Compound  Case  Method  Remark  Bond-averaged Cl-Hf ICOHP for added Cl atoms with Hf coordination number 1 [eV]  ICOBI_avg (Cl–Hf) for added Cl with 1 Cl–Hf bonds
initially clean monoclinic HfO2(-111) with 0.8 HCl per nm² adsorbed  1.31 nm² supercell  r²SCAN+rVV10  from a provisional projection  -3.86  0.59